First-principles data

gas-phase abstraction Rh(acac)(cod) + OH → Rh(CH3C(O)CHC(CH2)O)(cod) + H2O, acac: acetylacetonate, cod: 1,5-cyclooctadiene
functional: ωB97X-D3(BJ)
entropy of reaction at 298 K and 1 bar: 7.7 J/(mol K)
zero-point vibrational energy contribution to the heat of reaction: -1.5 kJ/mol

reaction BCl₃(g) + SiHCl₃(g) → BCl₂SiCl₃(g) + HCl(g)
functional: ωB97X-D3(BJ)
entropy of reaction at 298 K and 1 bar: -3.0 J/(mol K)
zero-point vibrational energy contribution to the heat of reaction: -6.4 kJ/mol

gas-phase oxidative addition RhCp + CH3OH → RhH(CH3O)Cp
functional: ωB97X-D3(BJ)
entropy of reaction at 298 K and 1 bar: -176.0 J/(mol K)
zero-point vibrational energy contribution to the heat of reaction: -3.9 kJ/mol

the gas-phase abstraction NbF5 + SiCl3 → NbF4 + SiCl3F
functional: ωB97X-D3(BJ)
entropy of reaction at 298 K and 1 bar: 4.8 J/(mol K)
zero-point vibrational energy contribution to the heat of reaction: 0.9 kJ/mol

reaction WCl₅(g) + Si₂H₆(g) → W(SiH₃)Cl₄(g) + SiH₃Cl(g)
functional: ωB97X-D3(BJ)
entropy of reaction at 298 K and 1 bar: 16.6 J/(mol K)
zero-point vibrational energy contribution to the heat of reaction: 3.4 kJ/mol

gas-phase protolysis MoO2Cl2 + CH3CH(CH3)OH → MoO2(CH3CH(CH3)O)Cl + HCl
functional: ωB97X-D3(BJ)
entropy of reaction at 298 K and 1 bar: -29.5 J/(mol K)
zero-point vibrational energy contribution to the heat of reaction: -10.3 kJ/mol

the gas-phase silylation Ni(acac)2 + SiH4 → Ni(SiH3)(acac) + Hacac, Hacac: acetylacetone (enol), acac: acetylacetonate
functional: ωB97X-D3(BJ)
remark: a ground state's spin is unsure
entropy of reaction at 298 K and 1 bar: 52.3 J/(mol K)
zero-point vibrational energy contribution to the heat of reaction: 7.7 kJ/mol

gas-phase abstraction Ru(chd)(CO)3 + OH → Ru(cyclo[CH2CHCHCHCHCH])(CO)3 + H2O, chd: 1,3-cyclohexadiene
functional: ωB97X-D3(BJ)
entropy of reaction at 298 K and 1 bar: 26.8 J/(mol K)
zero-point vibrational energy contribution to the heat of reaction: -3.8 kJ/mol

the gas-phase ligand exchange NbF5 + Al(N(CH3)2)3 → Nb(N(CH3)2)F4 + Al(N(CH3)2)2F
functional: ωB97X-D3(BJ)
entropy of reaction at 298 K and 1 bar: 37.0 J/(mol K)
zero-point vibrational energy contribution to the heat of reaction: -0.1 kJ/mol

bimolecular oxidative-addition reaction between PtCl₂(CO)₂(g) and SiH₂Cl₂(g) producing PtH(SiHCl₂)Cl₂(CO)₂(g)
functional: ωB97X-D3(BJ)
entropy of reaction at 298 K and 1 bar: -157.9 J/(mol K)
zero-point vibrational energy contribution to the heat of reaction: 1.9 kJ/mol

gas-phase insertion Al(CH3CH(CH3)O)(CH3)2 + SiCl2 → Al(CH3CH(CH3)O)(SiCl2CH3)(CH3)
functional: ωB97X-D3(BJ)
entropy of reaction at 298 K and 1 bar: -189.0 J/(mol K)
zero-point vibrational energy contribution to the heat of reaction: 9.8 kJ/mol

gas-phase reaction HfCpCl3 + SiH(OSiH3)3 → Hf(Si(OSiH3)3)Cl3 + CpH, second reactant: a molecular model of a hydride; surface modeled: silica
functional: ωB97X-D3(BJ)
remark: the new group bends back onto the metal, which a surface may not allow
entropy of reaction at 298 K and 1 bar: 4.0 J/(mol K)
zero-point vibrational energy contribution to the heat of reaction: -0.7 kJ/mol

gas-phase reaction SiHCl₃ + N₂H₄ → SiCl₃NHNH₂ + H₂
functional: ωB97X-D3(BJ)
entropy of reaction at 298 K and 1 bar: -34.7 J/(mol K)
zero-point vibrational energy contribution to the heat of reaction: -21.3 kJ/mol

gas-phase reaction SiH₂Cl₂ + HN(CH₃)₂ → SiH₂ClN(CH₃)₂ + HCl
functional: ωB97X-D3(BJ)
entropy of reaction at 298 K and 1 bar: -18.4 J/(mol K)
zero-point vibrational energy contribution to the heat of reaction: -11.3 kJ/mol

bimolecular oxidative-addition reaction between Ru(C₆H₆)(g) and SiH₂Cl₂(g) producing RuH(SiHCl₂)(C₆H₆)(g)
functional: ωB97X-D3(BJ) (ωB97X-V for some structures)
entropy of reaction at 298 K and 1 bar: -170.3 J/(mol K)
zero-point vibrational energy contribution to the heat of reaction: 7.5 kJ/mol

ligand redistribution PtCl₂(CO)₂(g) + AlI₃(g) → PtClI(CO)₂(g) + AlClI₂(g)
functional: ωB97X-D3(BJ)
entropy of reaction at 298 K and 1 bar: 15.6 J/(mol K)
zero-point vibrational energy contribution to the heat of reaction: -0.5 kJ/mol

MoCl₅ + SiH₃ → MoCl₄ + SiH₃Cl (abstraction, gas phase)
functional: ωB97X-D3(BJ)
entropy of reaction at 298 K and 1 bar: -2.2 J/(mol K)
zero-point vibrational energy contribution to the heat of reaction: 8.4 kJ/mol

gas-phase abstraction Pt(MeCp)(CH3)3 + OH → Pt(MeCp)(CH2)(CH3)2 + H2O
functional: ωB97X-D3(BJ)
entropy of reaction at 298 K and 1 bar: 10.1 J/(mol K)
zero-point vibrational energy contribution to the heat of reaction: -3.2 kJ/mol

gas-phase protolysis Si(CH3)3(N(CH3)2) + HCl → SiCl(CH3)2(N(CH3)2) + CH4
functional: ωB97X-D3(BJ)
entropy of reaction at 298 K and 1 bar: -8.6 J/(mol K)
zero-point vibrational energy contribution to the heat of reaction: 9.3 kJ/mol

gas-phase reaction Si(CH3)2(N(CH3)2)2 + HOSiH2OSiH2OH → Si(CH3)2(N(CH3)2)(OSiH2OSiH2OH) + HN(CH3)2, second reactant: a molecular model of a pair of neighbouring silanols; surface modeled: silica
functional: ωB97X-D3(BJ)
entropy of reaction at 298 K and 1 bar: -30.6 J/(mol K)
zero-point vibrational energy contribution to the heat of reaction: 7.0 kJ/mol

gas-phase reaction SiCl(CH3)3 + Si(NH2)4 → Si(CH3)3(NHSi(NH2)3) + HCl, second reactant: a molecular model of an amino group; surface modeled: silicon nitride
functional: ωB97X-D3(BJ)
entropy of reaction at 298 K and 1 bar: -11.2 J/(mol K)
zero-point vibrational energy contribution to the heat of reaction: -10.7 kJ/mol

gas-phase insertion reaction of SiCl₂ with BCl₃ giving BCl₂SiCl₃
functional: ωB97X-D3(BJ)
entropy of reaction at 298 K and 1 bar: -157.7 J/(mol K)
zero-point vibrational energy contribution to the heat of reaction: 6.0 kJ/mol

bimolecular oxidative-addition reaction between IrH(CO)₃(g) and SiH₂Cl₂(g) producing IrH₂(SiHCl₂)(CO)₃(g)
functional: ωB97X-D3(BJ)
entropy of reaction at 298 K and 1 bar: -179.1 J/(mol K)
zero-point vibrational energy contribution to the heat of reaction: 7.1 kJ/mol

ligand redistribution NbF₅(g) + AlH₃(g) → NbHF₄(g) + AlH₂F(g)
functional: ωB97X-D3(BJ)
entropy of reaction at 298 K and 1 bar: 23.3 J/(mol K)
zero-point vibrational energy contribution to the heat of reaction: 5.6 kJ/mol